First-principles data

MnRh5 [Cmmm] by DFT (r2SCAN) → formation energy -0.14 eV/atom
Na2Ni(CO3)(SO4) [P21/m] by r2SCAN+U → magnetic moment 0.00 μB/atom
TlHgFeF6 [P-31c] by r2SCAN+U → nearest neighbours (Fe–F) 1.95 Å, nearest neighbours (Hg–F) 2.31 Å, nearest neighbours (Tl–F) 2.78 Å
In2Sn [I4/mmm] by DFT (r2SCAN) → reflectance (450 nm) 89 %, reflectance (550 nm) 88 %, reflectance (633 nm) 89 %, reflectance (650 nm) 89 %
Ti2W5 [R-3m] by DFT (r2SCAN) → mean Bader basin volume (Ti) 9.7 Å³, mean Bader basin volume (W) 18.3 Å³
La3Mg2Ga [P-3m1] by DFT (r2SCAN) → electrons per atom (filled shells, Ga 4p) 2.2, band centre from the Fermi level (filled shells, Ga 4p) -1.31 eV
Mg2Ir3P [R-3m] by DFT (r2SCAN) → mean Bader charge (Mg) 1.64 e, mean Bader charge (Ir) -1.06 e, mean Bader charge (P) -0.10 e
apatite-type Sr5(PO4)3Br by DFT (r2SCAN) → nearest neighbours (P–O) 1.54 Å, nearest neighbours (Sr–O) 2.41 Å, nearest neighbours (Sr–Br) 3.16 Å
Ti4IrZn3 [P4/mmm] by DFT (r2SCAN) → magnetic moment 0.00 μB/atom
NaCeMgCl6 [P-31c] by r2SCAN+U shifted to the HSE06 gap → refractive index at 589 nm (across c) 1.64, refractive index at 589 nm (along c) 1.61
Sc2CuSe [Cmcm] by DFT (r2SCAN) → absorption of a small sphere in water (400 to 700 nm) 24 μm²/μm³, absorption of a small sphere in water (700 to 1350 nm) 9.0 μm²/μm³
Sc2ZrIr2 [P-3m1] by DFT (r2SCAN) → electrons per atom (filled shells, Sc 3d) 1.8, band centre from the Fermi level (filled shells, Sc 3d) -2.02 eV, electrons per atom (filled shells, Zr 4d) 3.0, band centre from the Fermi level (filled shells, Zr 4d) -2.82 eV, electrons per atom (filled shells, Ir 5d) 8.1, band centre from the Fermi level (filled shells, Ir 5d) -2.97 eV